Computed values

At the r²SCAN level, the (1 1 0) facet of Fr2Ni3Te4 [Fmmm, #69] (slab thickness = 8.6 Å) shows a surface formation energy of 0.56 J m-2. According to HSE, a neutral platinum vacancy defect (next to 6 Al and 3 U) in AlPtU [P-62m, #189] (pure-element reservoirs, 27-atom supercell) (remark: doubtful: it includes the strain energy of another functional's geometry) has an E_form of 4.79 eV. According to vdW-DF2, a phosphorus substitutional on germanium in kesterite Cu2GeS4Zn (sublattice concentration 1/5) (remark: doubtful: the moment doesn't fit the electron count, so bands are partly filled on this k-mesh) has a net spin magnetization integrated over the cell of 0.725 μ_B and a highest spin moment of any atom of 0.083 μ_B. At the DFT-LDA level, a neutral aluminum vacancy defect (site 1 of 3) in Al3As4Ga2Sb [Imm2, #44] (pure-element reservoirs, 30-atom supercell) (remark: doubtful: it includes the strain energy of another functional's geometry) shows an E_form of 4.01 eV. At the r2SCAN+SOC level, the (0 1 0) facet of CuTe3TiTl [P21/m, #11] (slab thickness = 7.8 Å) shows a VBM depth below vacuum of 5.05 eV. At the r2SCAN+SOC level, the (100) surface of HfCu4Zn4 [I4/mmm] (8.4 Å film) shows a calculated band gap of 0.00 eV. At the HSE level, the (0 0 1) facet of Cl4Cs2O2Pu [C2/m, #12] (slab thickness = 11.8 Å) shows a highest spin moment of any atom of 1.671 μ_B. At the r²SCAN level, the (1 1 0) facet of B1 NpTe (slab thickness = 10.8 Å) (remark: doubtful) shows a magnetic moment per atom of 2.28 Bohr magnetons per atom. According to HISS, a sulfur substitutional on selenium in Ag2Ba2NiO2Se2 [I4/mmm, #139] (sublattice concentration 1/8) has a highest spin moment of any atom of 1.774 μ_B. According to r2SCAN+SOC, the (1 1 0) facet of AlAu2Pd2 [I4/mmm, #139] (slab thickness = 8.2 Å) has a calculated band gap of 0.00 eV. At the PBEsol+SOC level, a manganese substitutional on lithium in Cu3LiTe4Ti [P-43m, #215] (sublattice concentration 1/4) shows a net spin magnetization integrated over the cell of 4 μ_B, a highest spin moment of any atom of 3.746 μ_B and a largest single-atom μ_orb (magnitude) of 0.080 μ_B. According to HSE, the (100) surface of NbMoO4 [I-4m2] (4.0 Å film) (remark: doubtful: it includes the strain energy of another functional's geometry) has a surface formation energy of 0.89 J m-2. At the DFT-LDA level, a neutral platinum vacancy defect in Ba4Br2PdPt [P2/m, #10] (pure-element reservoirs, 32-atom supercell) (remark: doubtful: it includes the strain energy of another functional's geometry) shows an E_form of 1.79 eV. At the OFR2 level, B4Cr3Mo [Cm, #8] (remark: doubtful: it includes the strain energy of another functional's geometry) shows an alloy formation enthalpy from the Cmcm parent compounds CrB and MoB of 35.38 meV per atom. At the mBEEF level, the (1 1 1) facet of Co3Ni [Pm-3m, #221] (slab thickness = 6.0 Å) (remark: doubtful: it includes the strain energy of another functional's geometry) shows a surface formation energy of 2.18 J m-2. According to r2SCAN+D3(BJ), BrH8ISb2 [P4mm, #99] has a formation energy per atom of 0.07 eV per atom.